formula, symmetry, theory, polycrystalline transverse sound velocity [km/s], Debye temperature from elastic wave velocities [K]
Ca5MgSe6, Cm, GGA-PBEsol, 1.353, 142.9
tetragonal Zr2SiGeO8, I-4m2, PET-OMAD-S (machine-learned potential), 4.214, 625.1
tetragonal Mo2CaBaO8, I-4, GGA-PBEsol, 2.403, 328.1
monoclinic Cd4ZnBeTe6, Cm, GGA-PBEsol, 1.753, 186.8
orthorhombic Cu2NaKBr4, I222, GGA-PBEsol, 1.064, 116.6
monoclinic ZnCdMg4O6, Pm, PBEsol0, 2.997, 407.9
tetragonal AgGdO, P4/nmm, GGA-PBEsol, 1.880, 237.8
Cs2ZrBr5Cl, Cm, PET-OMAD-S (machine-learned potential), 1.137, 116.6
monoclinic AuAgPt2, P2/m, GGA-PBEsol, 1.817, 243.3
monoclinic scandium niobate, C2/m, GGA-PBEsol, 3.542, 497.3
rhombohedral Zn2Pt6CaSr3, R3m, PET-MAD-S 1.6 (machine-learned potential), 2.086, 257.4
triclinic CdZn3Hg2Se6, P1, GGA-PBEsol, 1.778, 202.6
orthorhombic InScCdO4, Imma, MACE-MPA-0+D3(BJ) (machine-learned potential), 2.812, 393.6
orthorhombic GaIrS, Pmn2_1, SOGGA, 2.992, 394.9
triclinic Zn2Mg3S4Te, P1, SevenNet-l3i5 (machine-learned potential), 2.479, 288.2
La2Pt2SbAs, C2/m, GGA-PBEsol, 1.953, 228.6
monoclinic Zn2Rb2OSe2, C2/m, GGA-PBEsol, 1.963, 226.7
monoclinic Al2AgLiTe2Se2, C2, PET-OMat-S (machine-learned potential), 1.937, 214.3
monoclinic Bi6Zr2HfCa3, C2/m, PET-OMAD-S (machine-learned potential), 1.767, 191.3
monoclinic YInSc2N4, P2/m, GGA-PBEsol, 4.612, 658.8
Zn5CdS4Te2, Cm, Stillinger-Weber (force field), 2.613, 304.2
tetragonal PdPtNi2, P4/mmm, HSE, 2.040, 286.8
Ca2Cl3F, Pmn21, GGA-PBEsol, 2.575, 310.1
orthorhombic ordered Ba0.25Ca0.75S, Cmmm, GGA-PBEsol, 3.296, 373.6